DFT results

When SbB3O6 (C2) is calculated with r2SCAN with spin-orbit coupling, the r2SCAN spin splitting at the valence band maximum is 10 meV, the r2SCAN Rashba coefficient αR at the valence band maximum is 0.12 eV Å, the fraction of the valence-band-edge spin texture along a single axis (r2SCAN) is 100 %, the overall uniaxial spin fraction at the valence band maximum in r²SCAN is 100 % and the r²SCAN spin-splitting energy ΔE at the CBM is 17 meV.
We ran r2SCAN with spin-orbit coupling on IrLi3F6 (R3) and found that its r2SCAN spin splitting at the valence band maximum is 10 meV, its r2SCAN Rashba coefficient αR at the valence band maximum is 0.05 eV Å, its r²SCAN spin-splitting energy ΔE at the CBM is 13 meV and its ΔE_valley (VBM, r2SCAN) is 0.000 meV.
We ran r2SCAN with spin-orbit coupling on tetragonal bismuth(III) oxybromide (P4/nmm) and found that its r2SCAN spin splitting at the valence band maximum is 0.000 meV, its r2SCAN Rashba coefficient αR at the valence band maximum is 0.00 eV Å, its r²SCAN spin-splitting energy ΔE at the CBM is 0.000 meV, its r²SCAN conduction-band-edge Rashba constant is 0.00 eV Å and its ΔE_valley (VBM, r2SCAN) is 0.000 meV.
When pre-perovskite PbTiO3 (I4/m) is calculated with r2SCAN with spin-orbit coupling, the r2SCAN spin splitting at the valence band maximum is 0.000 meV, the r2SCAN Rashba coefficient αR at the valence band maximum is 0.00 eV Å, the r²SCAN spin-splitting energy ΔE at the CBM is 0.000 meV, the r²SCAN conduction-band-edge Rashba constant is 0.00 eV Å and the ΔE_valley (VBM, r2SCAN) is 0.000 meV.